Q: What does r²SCAN+rVV10 give for a (131) slab of Sn₆Se₅ (C2/m)?
A: The work function Φ is 3.99 eV.

Task: estimate the r²SCAN+rVV10 result for As₂Se₃ (C2/m).
Answer: theoretical VBM–CBM gap 0.77 eV
In experiments on As2Se3 (amorphous), the optical gap is 1.8 eV (bulk glass).

Q: What does DFT-HSE06 give for Bi2WO6 (C2/m)?
A: The theoretical VBM–CBM gap is 3.21 eV.

Q: What does r²SCAN+rVV10 give for HfTi₂N₄ (Cmcm)?
A: The enthalpy of formation is -1.82 eV/atom.